{"compound": "reaction Ru(C2H5)Cp(CO)2* → Ru(C2H5)Cp(CO)* + CO* on Ru(10-15) precovered with 8.9 O per nm²", "system": "supercell area of 1.69 nm²", "method": "harmonic transition-state theory on r2SCAN+rVV10//rev-vdW-DF2", "remark": "the same calculation in rev-vdW-DF2 missed its lab check on clean surfaces' barriers; the layer has a lower arrangement that the search missed; the barrier may be too high, as the path starts above the reactants' lowest state; the layer rearranges into a higher form than its reference, and a lower one may exist; the search may have missed a lower arrangement of the layer; may be too fast, as any rise to the separated fragments isn't counted", "log10 of the reaction probability per collision from the gas (300 °C, if the layer doesn't block it)": 0.0}